Computed values

compound & space group & case & functional & remark & result \\
\hline
TlGeSbCl6 & P312 & - & PET-OMat-S (machine-learned potential) & - & bulk modulus B 14 GPa \\
Cu2NiI4 & I-42m & - & MACE-MPA-0 (machine-learned potential) & - & bulk modulus B 18 GPa \\
ordered Cd0.8Zn0.2S0.4Se0.6 & Imm2 & - & Stillinger-Weber (force field) & - & bulk modulus B 61 GPa \\
ordered Ga0.5Al0.5BN2 & Amm2 & - & GGA-PBEsol & - & effective mass of electrons 0.50 m_0 \\
In2GaAl3Sb6 & P3m1 & - & GGA-PBEsol & - & E_form -0.08 eV per atom \\
KMgAuSe2 & P2/c & - & GGA-PBEsol & - & mean clamped-ion dielectric constant 5.301; n_avg (long-wavelength limit, mean over directions) 2.302 \\
Sr2Ag2PAs & P-6m2 & - & HSE & - & softest optical mode frequency at q = 0 (negative if unstable) 67.56 cm-1 \\
L10 PtPd & - & - & mBEEF & - & calculated band gap 0.00 eV \\
Cs5HBr4 & C2/m & - & r²SCAN & - & Br–neighbour distance averaged over the 6 closest atoms 3.633 angstrom \\
Lu2Mn3NiSn4 & C222 & - & r²SCAN & doubtful & softest optical mode frequency at q = 0 (negative if unstable) -42.65 cm-1 \\
Ti2RuB2 & P4/mbm & - & DFT-LDA & - & density of states within about 0.2 eV of the Fermi energy 0.218 states/eV per atom \\
Rb3Ag3Sb2 & R-3m & - & GGA-PBEsol & - & calculated band gap 1.20 eV \\
Cd2Zn4S3Se3 & P3m1 & -0.5% (10-10) biaxial strain & DD-RSH-CAM & - & calculated direct band gap 2.228 eV \\
TiSn2S5Se & P3m1 & - & optB88-vdW & - & E_form -0.80 eV per atom \\
SrTeO4 & R-3m & - & GGA-PBEsol & - & effective mass of electrons 0.45 m_0 \\
LiZnSbO4 & I-4 & - & MS-PBEl & - & calculated direct band gap 2.388 eV \\
LaCuAs2 & R-3m & - & GGA-PBEsol & - & softest optical mode frequency at q = 0 (negative if unstable) 92.14 cm-1 \\
CuGe4S2Se3 & R3m & - & PET-OMAD-S (machine-learned potential) & - & E_form -0.23 eV per atom \\
CdZn2S2Se & Imm2 & - & GGA-PBEsol & - & E_form -0.71 eV per atom \\
ordered Ge0.4Sn0.6 & R3m & +4.5% (0001) biaxial strain & r²SCAN & - & unit-cell edge length a 4.602 angstrom; c-axis length 52.80 angstrom; density 5.159 g/cm3; average nearest-neighbor distance ⟨dNN⟩ 2.687 angstrom; minimum distance from Sn to its nearest neighbors 2.661 angstrom; longest Sn–X distance (X = first-shell neighbor) 2.863 angstrom \\
ZnMoS4 & P2/c & - & PET-MAD-S 1.6 (machine-learned potential) & - & softest optical mode frequency at q = 0 (negative if unstable) 36.36 cm-1 \\
Y2CrN & R-3m & - & GGA-PBEsol & - & softest optical mode frequency at q = 0 (negative if unstable) 100.6 cm-1 \\
AgCu2PSe4 & I-42m & - & HLE17 & - & effective mass of electrons 0.15 m_0 \\
TiGa2Al & I-4m2 & - & HSE03+SOC & - & density of states within about 0.2 eV of the Fermi energy 0.315 states/eV per atom; ⟨vF⟩ 6.501 10⁵ m/s \\